First-principles data

PET-OMat-S (machine-learned potential) predicts that AlNi₄La₂Si₃ (space group P-4m2) has a V/N of 16 A^3/atom.
r2SCAN+rVV10 gives TaHfSeTe₃ (space group Pm) (-1% (001) biaxial strain) a longest Se bond length in the first coordination shell of 2.635 Å and an out-of-plane strain normal to (001) of 0.597 %.
PBEsol gives La3VSb5 (space group P63/mcm) a formation energy of -0.9 eV/atom.
BLYP predicts that Al₃CuRh₄ (space group R-3m) has an electronic density of states near the Fermi level (within about 0.2 eV) of 0.356 states/eV per atom.
PBEsol gives Co₂Fe₇ (space group P-3m1) (+0.5% (0001) biaxial strain) an electronic density of states near the Fermi level (within about 0.2 eV) of 0.630 states/eV per atom, an electron spin polarization in an energy window around EF of 11.47 %, a max. atomic spin moment ms of 2.549 Bohr magnetons, a strain energy of 0.646 meV per atom and a mean in-plane stress σ∥ (positive = tensile) of 2.186 GPa.
PBEsol predicts that ZnTi₅Si₂ (space group I4/mmm) has an electronic density of states near the Fermi level (within about 0.2 eV) of 0.987 states/eV per atom.
r2SCAN predicts that AuSrSe₂ (space group C2/m) has an effective mass of electrons of 0.21 m_e.
r2SCAN predicts that AlAuO₂ (space group Pna2₁) (lattice fixed to that of AgAlO₂) has a calculated band gap Eg of 1.1 eV.